compound & symmetry & system & method & result \\
\hline
Nb2C (niobium subcarbide) & - & (010) film, about 8 Å thick, with Zr for the outermost Nb & PBEsol & mean distance to the nearest neighbour 2.139 Å; height between the outermost atoms 6.291 Å; distance from a replaced site to the nearest atom of the rest of the film 2.130 Å \\
TaAlSi & - & (0001) film, about 11 Å thick, with Ga for the outermost Al & PBEsol & mean distance to the nearest neighbour 2.611 Å; height between the outermost atoms 9.051 Å; distance from a replaced site to the nearest atom of the rest of the film 2.683 Å \\
(10-10) trigonal Ba2PdSn6 surface & #164 & 11.9 Å film & r2SCAN & mean distance to the nearest neighbour 2.925 Å; distance between the film's outermost nuclei 9.851 Å; shortest distance between two atoms 2.702 Å \\
(10-11) rhombohedral Au4Zn surface & #166 & 7.5 Å film & r2SCAN & mean distance to the nearest neighbour 2.661 Å; distance between the film's outermost nuclei 6.353 Å; shortest distance between two atoms 2.557 Å \\
trigonal CoAl (cobalt aluminide) & #156 & (11-20) face, 5.3 Å film & r2SCAN & mean distance to the nearest neighbour 2.395 Å; distance between the film's outermost nuclei 4.354 Å; shortest distance between two atoms 2.303 Å \\
Fe2Co3Ge & P-3m1 & (10-10) surface, 6.9 Å film & r2SCAN & mean distance to the nearest neighbour 2.391 Å; distance between the film's outermost nuclei 5.755 Å; shortest distance between two atoms 2.329 Å \\
(001) tetragonal Na4UO5 surface & #87 & 9.2 Å film & HSE06 & mean distance to the nearest neighbour 2.152 Å; distance between the film's outermost nuclei 7.054 Å; shortest distance between two atoms 1.972 Å \\
(001) monoclinic Mg5YAg6 surface & #10 & 14.2 Å film & r2SCAN & mean distance to the nearest neighbour 2.859 Å; distance between the film's outermost nuclei 12.01 Å; shortest distance between two atoms 2.779 Å \\
Nb3Ru & - & (010) film, about 9 Å thick ({110} on the underlying cubic axes), with Mo for the outermost Nb & PBEsol & mean distance to the nearest neighbour 2.612 Å; height between the outermost atoms 6.592 Å; distance from a replaced site to the nearest atom of the rest of the film 2.637 Å \\
Hf3Ir3GaGe2 & P-62m & (10-10) surface, 11.3 Å film & r2SCAN & mean distance to the nearest neighbour 2.596 Å; distance between the film's outermost nuclei 10.18 Å; shortest distance between two atoms 2.486 Å \\
YbCuSb2 & - & (100) film, about 13 Å thick, with Y for the outermost Yb & PBEsol & mean distance to the nearest neighbour 2.763 Å; height between the outermost atoms 11.26 Å; distance from a replaced site to the nearest atom of the rest of the film 2.979 Å \\
Pt2Al3 & - & (11-20) film, about 8 Å thick, with Ga for the outermost Al & PBEsol & mean distance to the nearest neighbour 2.503 Å; height between the outermost atoms 6.524 Å; distance from a replaced site to the nearest atom of the rest of the film 2.527 Å \\
(100) orthorhombic ScNiSi3 surface & #65 & 7.6 Å film & r2SCAN & mean distance to the nearest neighbour 2.357 Å; distance between the film's outermost nuclei 6.008 Å; shortest distance between two atoms 2.186 Å \\
Mo4TeSe2S5 & - & sheet & HSE06 & mean distance to the nearest neighbour 2.431 Å; height between the outermost atoms 3.628 Å; lattice constant a 6.435 Å; lattice constant b 11.13 Å; mean distance from S to its 3 nearest neighbours 2.388 Å; mean distance from Te to its 3 nearest neighbours 2.692 Å \\
(100) orthorhombic La3Cu surface & #44 & 7.2 Å film & r2SCAN & mean distance to the nearest neighbour 2.964 Å; distance between the film's outermost nuclei 5.673 Å; shortest distance between two atoms 2.884 Å \\
V8Au & I4/mmm & (100) surface, 13.3 Å film & r2SCAN & mean distance to the nearest neighbour 2.494 Å; distance between the film's outermost nuclei 11.94 Å; shortest distance between two atoms 2.346 Å \\